DFT results

compound; symmetry; theory; result
Rb₂PbSeS; P2₁/m; r2SCAN+rVV10; "field gradient Vzz (Pb) -35.6 ×10²¹ V/m²; field gradient's asymmetry (Pb) 0.08; field gradient Vzz (Se) -15.7 ×10²¹ V/m²; field gradient's asymmetry (Se) 0.60; field gradient Vzz (S) 10.4 ×10²¹ V/m²; field gradient's asymmetry (S) 0.18"
MgHf₄InN₂; P6̄m2; DFT-r2SCAN; "field gradient Vzz (Mg) -2.14 ×10²¹ V/m²; field gradient's asymmetry (Mg) 0.00; quadrupole coupling size (Mg) 10.3 MHz; highest NQR line (Mg) 3.08 MHz; field gradient Vzz (In) -22.5 ×10²¹ V/m²; field gradient's asymmetry (In) 0.00"
Mg3Pd2AuIn3; P-62m; DFT-r2SCAN; "field gradient Vzz (Mg) -1.08 ×10²¹ V/m²; field gradient's asymmetry (Mg) 0.58; quadrupole coupling size (Mg) 5.21 MHz; highest NQR line (Mg) 1.48 MHz; field gradient Vzz (Pd) 0.25 ×10²¹ V/m²; field gradient's asymmetry (Pd) 0.00"
La₃GaO; P4/mmm; DFT-r2SCAN; "field gradient Vzz (Ga) -0.90 ×10²¹ V/m²; field gradient's asymmetry (Ga) 0.00; quadrupole coupling size (Ga) 3.73 MHz; highest NQR line (Ga) 1.86 MHz; field gradient Vzz (O) -2.11 ×10²¹ V/m²; field gradient's asymmetry (O) 0.00"
Sr₃Cu₂Zn₉; Immm; DFT-r2SCAN; "field gradient Vzz (Cu) 3.98 ×10²¹ V/m²; field gradient's asymmetry (Cu) 0.20; quadrupole coupling size (Cu) 21.2 MHz; highest NQR line (Cu) 10.6 MHz"
La₂AgSn₂; P4/mbm; DFT-r2SCAN; "field gradient Vzz (Sn) -20.1 ×10²¹ V/m²; field gradient's asymmetry (Sn) 0.12"
Ag2AsS2; C2/m; DFT-r2SCAN; "field gradient Vzz (As) 14.7 ×10²¹ V/m²; field gradient's asymmetry (As) 0.66; quadrupole coupling size (As) 111 MHz; highest NQR line (As) 59.2 MHz"
RbNpF₆; R3̄; r2SCAN+U; "field gradient Vzz (Rb) 4.57 ×10²¹ V/m²; field gradient's asymmetry (Rb) 0.12; quadrupole coupling size (Rb) 14.8 MHz; highest NQR line (Rb) 7.40 MHz; field gradient Vzz (F) 5.24 ×10²¹ V/m²; field gradient's asymmetry (F) 0.08"
BaRhCu; P6̄m2; DFT-r2SCAN; "field gradient Vzz (Cu) 0.97 ×10²¹ V/m²; field gradient's asymmetry (Cu) 0.00; quadrupole coupling size (Cu) 5.17 MHz; highest NQR line (Cu) 2.59 MHz"
TeSe₂; R3̄m; r2SCAN+rVV10; "field gradient Vzz (Te) 1.81 ×10²¹ V/m²; field gradient's asymmetry (Te) 0.00; field gradient Vzz (Se) 2.04 ×10²¹ V/m²; field gradient's asymmetry (Se) 0.00"
KCe₂N₃; P6₃/mmc; DFT-r2SCAN; "field gradient Vzz (K) -4.37 ×10²¹ V/m²; field gradient's asymmetry (K) 0.00; quadrupole coupling size (K) 6.37 MHz; highest NQR line (K) 3.18 MHz; field gradient Vzz (Ce) 21.5 ×10²¹ V/m²; field gradient's asymmetry (Ce) 0.00"
Zr₅S₂; C2/c; DFT-r2SCAN; "field gradient Vzz (S) 3.18 ×10²¹ V/m²; field gradient's asymmetry (S) 0.33; quadrupole coupling size (S) 5.33 MHz; highest NQR line (S) 2.71 MHz"